{"compound": "gaseous [Cd(OEt)2]2", "method": "PBE0-D3(BJ)", "shortest centre–ligand Cd–O bond length [Å]": 2.001, "longest Cd-O bond length, centre to ligand [Å]": 2.151, "IAO net atomic charge on the central cadmium atom [e]": 1.45, "q(Cd) of the central atom from Bader analysis [e]": 1.25, "separation of the two central atoms [Å]": 3.349}